Calculated properties

trigonal Hg2ZnSe3 (P3m1), substitutional Cl impurity at the Se site (next to 4 Hg), 1 in 12 by SG4 (remark: doubtful) => substitutional energy 0.1 eV
hexagonal NbAu2 (P6/mmm), substitutional Ag impurity at the Nb site, 1 in 9 by HSE06 (remark: doubtful) => substitutional energy 1.3 eV
hexagonal Sc3Ni2In4 (P-6), substitutional Ga impurity at the In site (11-fold site), 1 in 12 by r²SCAN+rVV10+SOC (remark: doubtful: it includes the strain energy of another functional's geometry) => substitutional energy -0.3 eV
Sb2SSeTe, Ge substituting for Sb (site 4 of 6) in a sheet, 1 in 18 by PET-OMAD-S (machine-learned potential) => substitutional energy 0.1 eV
post-perovskite MgGeO3, substitutional Si impurity at the Mg site, 1 in 6 by SevenNet-0 (machine-learned potential) => substitutional energy 3.7 eV
AlB2P3 (P3m1), Si substituting for P (site 4 of 6), 1 in 18 by MS2 (remark: doubtful: it includes the strain energy of another functional's geometry) => substitutional energy 2.1 eV
cubic V7Ni (Im-3m), substitutional Cu impurity at the Ni site, 1 in 4 by PBEsol => substitutional energy 0.8 eV
orthorhombic ordered In0.75Ga0.25Se (Pmm2), substitutional Sn impurity at the Ga site, 1 in 4 by rev-vdW-DF2 (remark: doubtful) => substitutional energy 0.9 eV
triclinic Sc2Te3 (P-1), substitutional Sb impurity at the Te site (4-fold site), 1 in 18 by HSE06 => substitutional energy 2.1 eV
rhombohedral Sn2BiTaO6 (R3), substitutional Ga impurity at the Sn site (site 2 of 2), 1 in 8 by rVV10 => substitutional energy 0.9 eV
cubic Cu3N, substitutional Sc impurity at the Cu site, 1 in 24 by vdW-DF-cx (remark: doubtful: it includes the strain energy of another functional's geometry) => substitutional energy -1.2 eV
tetragonal Au12Ag3Al (P4/mmm), substitutional In impurity at the Au site (site 2 of 5), 1 in 24 by r²SCAN+D3(BJ) (remark: doubtful) => substitutional energy 0.1 eV